DFT results

PBEsol ΔSCF on HSE06 geometries gives an O atom (bonded to 3 Hf at 1.99 to 2.27 Å; 3.3 Å from the defect's centre; 4.3 Å into the amorphous Hf0.5Zr0.5O2 from the interface) at interstitial H (charge -2; spin moment 1 μB; 4.5 Å into the amorphous Hf0.5Zr0.5O2 from the interface) in a stack of amorphous Hf0.5Zr0.5O2 on an amorphous SiO2 substrate (remark: atoms' shifts narrowly missed their lab check; one small model of the interface; the mean of any spin-split line; includes a wider rearrangement of the stack) an O 1s core-level shift relative to the same atom in the defect-free structure of -0.28 eV.

RPBE gives W on Si's site paired with one Si vacancy in WSi2 (space group I4/mmm) (remark: the same calculation in r2SCAN missed its lab check on diffusion in compounds; a lower path may exist; uses lower magnetic states in which it wasn't relaxed; may not be converged with the cell's size) an activation energy for diffusion along c (formation + migration), stoichiometric crystal at 300 °C of 7.90 eV.

HSE06 gives germanium on a lattice site paired with nitrogen on a lattice site in cubic diamond (carbon) (charge 0, spin 1/2, about Cs symmetry, nucleus: C with 4 C at 1.53 to 1.55 Å, 2.34 Å from the atom with the most spin, mean of 2 alike) an A_iso(¹³C) of 40.8 MHz, a ¹³C anisotropic hyperfine parameter b (A∥ = a + 2b) of 3.38 MHz, an atomic spin population (Voronoi partitioning) of 0.032 electrons, a local s-channel spin population (PAW-sphere projection) of 0.006 electrons and a p-projected spin magnetization within the atom's PAW sphere of 0.015 electrons.

r²SCAN+rVV10 gives a bilayer of ZrSSe (S-Zr-Se from the bottom) on HfSe2 in AbC BaC stacking (stacking sequence read from the bottom up, capital letters denote anions, lattice-matched by strain) (remark: not checked against measurements) a VB edge position at Γ relative to E_vac on the upper side of -5.996 eV, a share of the VBM partial charge density in layer 1 from the bottom of 99 %, a share of the VBM partial charge density in layer 2 from the bottom of 1 %, a conduction band minimum at M relative to the top vacuum level of -5.204 eV, a share of the CBM partial charge density in layer 1 from the bottom of 1 % and a share of the CBM partial charge density in layer 2 from the bottom of 99 %.

ωB97M-V//ωB97X-D3(BJ) predicts that the pre-reactive complex for the protonolysis reaction BBr3 + PH3 → BBr2PH2 + HBr in the gas phase (S = 0) (remark: not checked against measurements) has a H(298 K) − ΣH(free reactants, 298 K) of -41.9 kJ/mol.

r²SCAN+rVV10 predicts that EtOH adsorbed on bare Ge(111), with adatoms and rest atoms (2×2) (coverage 0.60 × 10¹⁴ cm⁻², molecular state) has a d_min(O_ads···Ge_surf), nonbonded of 2.61 Å, a largest O-H bond length change upon adsorption of 0.013 Å and a largest C-O bond length change upon adsorption of 0.010 Å.

r²SCAN predicts that an O atom (bonded to 1 Ga and 2 Zn at 1.87 to 1.92 Å) in amorphous Ga-Zn oxide (Ga:Zn = 1:2) (defect-free, quenched sample 5) (remark: such values missed their lab check; a learned potential made the glass) has a ¹⁷O C_Q of 4.67 MHz and an EFG asymmetry parameter η of 0.32.

HSE06-D3(BJ)//r²SCAN+rVV10 gives the etch step (*O)2Si(OH)2 + HF(g) + NH3(g) → (*O)2SiF(OH) + H2O(g) + NH3(g) (HF replacing OH, with NH3 as the proton's relay) on a-SiO2 surface, OH coverage 4.1 nm⁻² (Si site with initial Si–O bond lengths of 1.60, 1.63, 1.64 and 1.64 Å, cell area 1.45 nm²) (remark: r2SCAN+rVV10 missed its lab check on barriers; one patch of a glass that a learned potential made; one site of one small amorphous model; the surface is metastable, as it has a lower form) a reaction barrier with respect to the adsorbed reactant of 0.86 eV, a ΔE_TS (relative to the separated reactants) of -0.89 eV, a reverse activation barrier relative to the adsorbed products of 0.13 eV and an overall activation energy with desorption included, taken as the largest climb from any state to a later one of 1.56 eV.